Sr₂GaO₄ (strontium gallium oxide) (I4/mmm) was studied in r²SCAN, where its maximum local magnetic moment equals 0.26 Bohr magnetons, its saturation magnetization equals 0.12 T, its spin polarization ratio at the Fermi energy (absolute value) equals 100 % and its energy gain of the FM state over the most stable alternative spin configuration equals 11 meV per magnetic atom. Within r²SCAN, Ba₂TiVS₆ (barium titanium vanadium sulfide) (P-3m1) (remark: the magnetic order is undecided) is found to have a maximum local magnetic moment of 0.67 Bohr magnetons and a saturation magnetization of 0.00 T. Within r2SCAN+U+rVV10, Li₅Ni₂CoMn₂O₁₀ (P1) is found to have a maximum local magnetic moment of 2.65 Bohr magnetons, a saturation magnetization of 0.00 T and an energy gain of the FM state over the most stable alternative spin configuration of -14 meV per magnetic atom. In32RhS31 (P1) was studied in r²SCAN (remark: the magnetic order is undecided), where its maximum local magnetic moment equals 0.54 Bohr magnetons, its saturation magnetization equals 0.01 T and its energy gain of the FM state over the most stable alternative spin configuration equals 0.0 meV per magnetic atom. Within r2SCAN+U+rVV10, CuFeO₃ (copper iron oxide) (R-3) is found to have a maximum local magnetic moment of 3.82 Bohr magnetons, a saturation magnetization of 0.72 T and an energy gain of the FM state over the most stable alternative spin configuration of -260 meV per magnetic atom. K₂MnO₄ (potassium manganate) (Pnma) was studied in r²SCAN (remark: the magnetic order is undecided), where its maximum local magnetic moment equals 0.75 Bohr magnetons, its saturation magnetization equals 0.10 T and its energy gain of the FM state over the most stable alternative spin configuration equals 1 meV per magnetic atom. Within r²SCAN, the Sm-Tl compound Sm₅Tl₂ (Ibam) (remark: 4f moments left out; the magnetic order is undecided) is found to have a maximum local magnetic moment of 0.23 Bohr magnetons, a saturation magnetization of 0.08 T, a spin polarization ratio at the Fermi energy (absolute value) of 35 % and an energy gain of the FM state over the most stable alternative spin configuration of 0.0 meV per magnetic atom. Mg₈Mn₃O₁₁ (magnesium manganese oxide) (R-3m) was studied in r2SCAN+U+rVV10, where its maximum local magnetic moment equals 4.23 Bohr magnetons, its saturation magnetization equals 0.00 T and its energy gain of the FM state over the most stable alternative spin configuration equals -50 meV per magnetic atom. Within r2SCAN+rVV10, IrSb₁₆Si₁₅Te₄₈ (P1) (remark: the magnetic order is undecided) is found to have a maximum local magnetic moment of 0.15 Bohr magnetons, a saturation magnetization of 0.00 T and an energy gain of the FM state over the most stable alternative spin configuration of -3 meV per magnetic atom. Within r²SCAN, D019 Co₃Pt is found to have a maximum local magnetic moment of 2.04 Bohr magnetons, a saturation magnetization of 1.47 T, a spin polarization ratio at the Fermi energy (absolute value) of 43 % and an energy gain of the FM state over the most stable alternative spin configuration of 98 meV per magnetic atom. Experimentally, it has a saturation magnetisation of 1.382 T (hexagonal). BaY7Mo8F48 (R-3) was studied in r²SCAN (remark: the magnetic order is undecided), where its maximum local magnetic moment equals 1.71 Bohr magnetons, its saturation magnetization equals 0.11 T, its spin polarization ratio at the Fermi energy (absolute value) equals 100 % and its energy gain of the FM state over the most stable alternative spin configuration equals -1 meV per magnetic atom. Within r²SCAN, PdCr₇N₁₆ (palladium chromium nitride) (P-6m2) (remark: the magnetic order is undecided) is found to have a maximum local magnetic moment of 1.84 Bohr magnetons, a saturation magnetization of 0.10 T and a spin polarization ratio at the Fermi energy (absolute value) of 16 %. Within r2SCAN+U+rVV10, Li₃CuF₆ (lithium copper fluoride) (R-3) (remark: the magnetic order is undecided) is found to have a maximum local magnetic moment of 1.23 Bohr magnetons, a saturation magnetization of 0.00 T and an energy gain of the FM state over the most stable alternative spin configuration of -1 meV per magnetic atom. Within r²SCAN, PtGaO₄ (platinum gallium oxide) (I4₁md) is found to have a maximum local magnetic moment of 0.30 Bohr magnetons, a saturation magnetization of 0.19 T and an energy gain of the FM state over the most stable alternative spin configuration of 17 meV per magnetic atom. ZrTiTe₃ (zirconium titanium telluride) (P2₁/m) was studied in r2SCAN+rVV10 (remark: the magnetic order is undecided), where its maximum local magnetic moment equals 0.81 Bohr magnetons, its saturation magnetization equals 0.00 T, its spin polarization ratio at the Fermi energy (absolute value) equals 0.00 % and its energy gain of the FM state over the most stable alternative spin configuration equals -3 meV per magnetic atom. NdCo₂Ge₂ (neodymium cobalt germanide) (I4/mmm) was studied in r²SCAN (remark: 4f moments left out), where its maximum local magnetic moment equals 1.08 Bohr magnetons, its saturation magnetization equals 0.00 T, its spin polarization ratio at the Fermi energy (absolute value) equals 0.00 % and its energy gain of the FM state over the most stable alternative spin configuration equals -32 meV per magnetic atom. Sr₈Y₃Cu₈RhNb₄O₃₂ (P1) was studied in r2SCAN+U, where its maximum local magnetic moment equals 1.20 Bohr magnetons, its saturation magnetization equals 0.03 T and its energy gain of the FM state over the most stable alternative spin configuration equals -141 meV per magnetic atom. Ni47Cu16Sn (I4/mmm) was studied in r²SCAN, where its maximum local magnetic moment equals 0.63 Bohr magnetons, its saturation magnetization equals 0.43 T, its spin polarization ratio at the Fermi energy (absolute value) equals 55 % and its energy gain of the FM state over the most stable alternative spin configuration equals 26 meV per magnetic atom. Within r2SCAN+U, Li₂CoSi₄O₁₀ (P2₁2₁2₁) (remark: the magnetic order is undecided) is found to have a maximum local magnetic moment of 2.51 Bohr magnetons, a saturation magnetization of 0.15 T and an energy gain of the FM state over the most stable alternative spin configuration of 0.0 meV per magnetic atom. Mn16Si15O45(CO3) (P1) was studied in r2SCAN+U, where its maximum local magnetic moment equals 4.23 Bohr magnetons, its saturation magnetization equals 0.00 T and its energy gain of the FM state over the most stable alternative spin configuration equals -13 meV per magnetic atom. FeAs₃O₉ (Cc) was studied in r2SCAN+U, where its maximum local magnetic moment equals 4.06 Bohr magnetons, its saturation magnetization equals 0.00 T and its energy gain of the FM state over the most stable alternative spin configuration equals -4 meV per magnetic atom. Within r²SCAN, Mn₆GeSi (C2/m) is found to have a maximum local magnetic moment of 3.47 Bohr magnetons, a saturation magnetization of 0.00 T and a spin polarization ratio at the Fermi energy (absolute value) of 0.00 %. Within r²SCAN, BiMn₂O₅ (bismuth manganese oxide) (Pbam) is found to have a maximum local magnetic moment of 3.18 Bohr magnetons, a saturation magnetization of 0.00 T and an energy gain of the FM state over the most stable alternative spin configuration of -25 meV per magnetic atom. Ca₃InO (calcium indium oxide) (Pm-3m) was studied in r²SCAN (remark: the magnetic order is undecided), where its maximum local magnetic moment equals 0.11 Bohr magnetons, its saturation magnetization equals 0.03 T and its spin polarization ratio at the Fermi energy (absolute value) equals 9 %.